Computed values

[rev-vdW-DF2] the reaction HCOOH* → HCO* + OH* on Ru(0001) precovered with 9.8 CO per nm², 1.02 nm² cell (remark: the barrier may be too high, as the path starts above the reactants' lowest state): TS C···O distance (bond cleavage) = 2.08 Å, ν_imag of the transition state (magnitude, slab frozen) = 224 cm^-1, net charge on the adsorbate at the saddle point (Bader partitioning) = -0.58 e, ΔE_ZPE‡ for the forward reaction = -0.09 eV
[optB88-vdW//rev-vdW-DF2] decomposition of chemisorbed or physisorbed NHN to surface-bound N2 and H on Hf/N-terminated HfN(100) (remark: the same calculation in rev-vdW-DF2 missed its lab check; the program warned about an electronic state): Ea from the adsorbed reactant = 0.90 eV
[transition-state theory on r2SCAN+rVV10] bare Mo(110) surface, reaction MoCl5 → MoCl4* + Cl* at a full inhibitor layer of benzenethiol (bound by PhSH → C6H5* + S* + ½ H2; 2.0 per nm²), 1.54 nm² cell, gas at 10 Pa (remark: not checked against measurements; an upper limit; the inhibitors move aside, over an unknown barrier; with estimated vibrations): log10 of the reactive sticking coefficient at 400 °C = 0.0
[a collision-limit estimate on r2SCAN-D4//PBE0-D3(BJ)] gas-phase reaction SnMe3(OtBu) → SnMe2(OtBu) + Me (remark: not checked against measurements): log₁₀ of the upper-bound high-pressure-limit rate coefficient in s⁻¹ at 200 °C = -9.8, log₁₀ of the upper-bound high-pressure-limit rate coefficient in s⁻¹ at 300 °C = -4.9, log₁₀ of the upper-bound high-pressure-limit rate coefficient in s⁻¹ at 400 °C = -1.5
[PBEsol on r2SCAN geometries] H-free amorphous silicon oxycarbide (9% C) with one extra Ga atom, mean over cells' lowest sites (remark: not checked against measurements; the glass is a bond-switching model): trap level Et − Ev (+/0) = 3.19 eV
[B2GP-PLYP-D3(BJ)//ωB97X-D3(BJ)] gas-phase dissociative ionization e⁻ + Ta(NtBu)Br → Ta(NtBu) + Br⁺ + 2 e⁻ (remark: not checked against measurements; includes a large, rough spin-orbit shift; a ground state's spin is unsure): thermochemical threshold at 0 K = 15.59 eV
[RPBE] Ni (Fm-3m), F migration by the interstitial mechanism, ferromagnetic, at the highest saddle for diffusion in three dimensions, F next to 6 Ni: shortest F-Ni interatomic distance = 1.91 Å, separation of the fluorine atom from the closest ideal F-neighboring nickel lattice site = 1.53 Å, site-to-site distance d for the F jump = 1.53 Å
[DD-RSH-CAM] aluminum arsenide AlAs, I atom occupying an As lattice site (I_As) (remark: a further charge may be stable): highest stable defect charge state = 2 e, q_min (lowest stable charge state) = 0.00 e